{"formula": "SrZrO2S", "sg": "P4mm", "xc": "r2SCAN meta-GGA", "mean electron mass [m_e]": 0.52}
{"formula": "magnesium lanthanum gold germanide MgLaAuGe2", "sg": "I-4m2", "xc": "PET-MAD-S 1.6 (machine-learned potential)", "energy of formation [eV/atom]": -0.73}
{"formula": "intermetallic MnFe", "sg": "Cmmm", "xc": "MEAM (force field)", "lowest optical phonon at the zone centre (negative if imaginary) [cm⁻¹]": 84.60}
{"formula": "GeHfO3", "sg": "R3m", "xc": "LAK", "hole mass (harmonic mean over directions) [m_e]": 1.531}
{"formula": "NbVW2", "sg": "Fm-3m", "xc": "DFT (PBEsol)", "remark": "without LO-TO splitting", "top optical phonon [cm-1]": 275}
{"formula": "intermetallic ScAu2Sn", "sg": "P4/mmm", "xc": "DFT (PBEsol)", "lowest optical phonon at the zone centre (negative if imaginary) [cm⁻¹]": 39.83, "resistivity from phonons at 300 K (in the basal plane) [μΩ cm]": 25.76, "resistivity from phonons at 300 K (along c) [μΩ cm]": 11.04, "electron-phonon coupling constant λ": 0.553, "electrons' mean free path at 300 K [nm]": 5.474}
{"formula": "intermetallic LaAg2Al2", "sg": "I4/mmm", "case": "P = 1.5 GPa", "xc": "DFT (PBEsol)", "lowest optical phonon at the zone centre (negative if imaginary) [cm⁻¹]": 61.15}
{"formula": "Mg2TeO5", "sg": "Cmcm", "xc": "r2SCAN+D3(BJ)-ATM", "energy of formation [eV/atom]": -2.11}